Computed values

r2SCAN on HSE06 geometries predicts that Mg on Hf's site next to interstitial Cu in monoclinic HfO2 [P21/c] (charge 0, spin 1/2, about C1 symmetry, nucleus: Cu with 4 O at 1.90 to 1.95 Å, 1 Mg at 2.46 Å and 1 Hf at 2.65 Å, part of the defect and with the most spin) has an atomic spin population (Voronoi partitioning) of 0.592 electrons.